r2SCAN+D3(BJ)-ATM+SOC run on In2LaN4Sc (No. 65) finished: density of states within about 0.2 eV of the Fermi level = 0.055 states/eV per atom
BEEF-vdW run on VWN (Imma) finished: density of states within about 0.2 eV of the Fermi level = 0.491 states/eV per atom
HISS run on Nb3CrC4 (Pm-3m), +2% biaxial strain in the (001) plane finished: density of states within about 0.2 eV of the Fermi level = 0.226 states/eV per atom, spin polarisation near the Fermi level = -22.24 %, largest spin moment on one atom = 2.582 μB, energy relative to the unstrained cell = 17.86 meV/atom, mean in-plane stress, positive in tension = 13.23 GPa
optB86b-vdW run on MoNW (No. 129) finished: density of states within about 0.2 eV of the Fermi level = 0.421 states/eV per atom
AM05 run on WV4C5 (P-6m2), on the lattice of WMo4C5 finished: density of states within about 0.2 eV of the Fermi level = 1.035 states/eV per atom, largest spin moment on one atom = 0.012 μB
HSE06 run on ThSi2-type Si2Y (No. 141), -1.5% (110) biaxial strain finished: density of states within about 0.2 eV of the Fermi level = 0.295 states/eV per atom, energy relative to the unstrained cell = 5.398 meV/atom, mean in-plane stress, positive in tension = -3.061 GPa
PBEsol run on CoCuPd (No. 44) finished: density of states within about 0.2 eV of the Fermi level = 1.191 states/eV per atom, mean Fermi velocity = 2.437 10⁵ m/s, spin polarisation near the Fermi level = -75.87 %, largest spin moment on one atom = 1.853 μB
r2SCAN+SOC run on V3Zn4 (No. 191) finished: density of states within about 0.2 eV of the Fermi level = 0.619 states/eV per atom
v2-sregTM run on CuLaLuNi (No. 38) finished: density of states within about 0.2 eV of the Fermi level = 0.798 states/eV per atom, mean Fermi velocity = 3.239 10⁵ m/s
r2SCAN run on Al2NiPt (No. 225) finished: density of states within about 0.2 eV of the Fermi level = 0.376 states/eV per atom, mean Fermi velocity = 8.217 10⁵ m/s, Drude plasma energy (mean over directions) = 7.392 eV, resistivity times mean free path, ρλ (mean over directions) = 7.966 10⁻¹⁶ Ω m²
PBEsol run on GeSiSn (No. 164), under biaxial strain of +4.5% in the (0001) plane, other dimensions fixed finished: density of states within about 0.2 eV of the Fermi level = 0.069 states/eV per atom, energy relative to the unstrained cell = 43.27 meV/atom, mean in-plane stress, positive in tension = 5.569 GPa
HSE06 run on CuPdZn2 (No. 123) finished: density of states within about 0.2 eV of the Fermi level = 0.284 states/eV per atom, mean Fermi velocity = 9.789 10⁵ m/s